- Tl2SnS3 (space group Pnma, No. 62): r2SCAN energy given off on taking up O2 4.05 eV per molecule, mass that the first step takes up as O2 15.4 %
- K2NiTe2 (space group Immm, No. 71): r²SCAN+rVV10 (remark: the crystal is unstable) energy given off on taking up O2 6.27 eV per molecule
- Bi4GeTe7 (space group P-3m1, No. 164): r²SCAN+rVV10 (remark: the crystal is unstable) energy given off on taking up O2 6.12 eV per molecule
- CuReN2 (space group P-6m2): r2SCAN energy given off on taking up O2 4.28 eV per molecule, mass that the first step takes up as O2 11.5 %
- LiBaAs (space group P-6m2): r²SCAN+rVV10 (remark: the crystal is unstable) energy given off on taking up O2 9.29 eV per molecule
- K2Pd3S4 (space group Fddd, No. 70): r2SCAN energy given off on taking up O2 4.78 eV per molecule, mass that the first step takes up as O2 12.2 %
- ordered CuAs0.5P1.5 (space group P-1, No. 2): r2SCAN energy given off on taking up O2 5.79 eV per molecule
- SbAsS3 (space group P2_1/c, No. 14), species: O2, start: crystal: r2SCAN (remark: the crystal is unstable) energy given off on taking up O2 3.84 eV per molecule
- Ba2GeSe4 (space group P2_1/m, No. 11): r²SCAN+rVV10 energy given off on taking up O2 4.49 eV per molecule, mass that the first step takes up as O2 2.4 %
- Nowotny–Juza LiMgAs: r²SCAN+rVV10 energy given off on taking up O2 9.07 eV per molecule, mass that the first step takes up as O2 15.1 %
- SeS2 (space group C2, No. 5): r²SCAN+rVV10 (remark: the crystal is unstable) energy given off on taking up O2 3.25 eV per molecule
- CdAs2 (space group Pna2_1, No. 33): r²SCAN+rVV10 (remark: the crystal is unstable) energy given off on taking up O2 4.75 eV per molecule
- KLaTe4 (space group P4/nbm, No. 125): r²SCAN+rVV10 (remark: the crystal is unstable) energy given off on taking up O2 7.07 eV per molecule
- RuTe2 (space group Pa-3, No. 205): r²SCAN+rVV10 energy given off on taking up O2 3.07 eV per molecule, mass that the first step takes up as O2 26.9 %